With r²SCAN, we obtain for the (001) surface of diamond cubic Si [Fd-3m] (5.4 Å film, hydrogen-capped) a theoretical band gap of 2.26 eV. Experiment gives bulk Si (Fd-3m) a band gap of 1.17 eV (0 K).

Calculations on TiSn2SiO8 [P3m1] with GGA-PBEsol yield an atomic volume of 24.3 A^3/atom.